Computed values

r²SCAN predicts that Sn3Ir2 [P63/mmc, #194] has a net moment of 0.0 μB per atom.
r²SCAN predicts that Ti3CdO [Pm-3m] has a volume of 15 Å³ per atom.
r2SCAN+rVV10 gives ZnSn4Te5 [P3m1] a density of 6.13 g/cm³, an energy above competing phases of 30 meV/atom and a cohesive energy of 3.08 eV/atom.
r²SCAN gives chalcopyrite AlCuS2 [I-42d, #122] a density of 3.50 g/cm³ and a cohesive energy of 4.32 eV/atom. In the lab, AlCuS2 (I-42d) shows a density of 3.47 g/cm³ (chalcopyrite).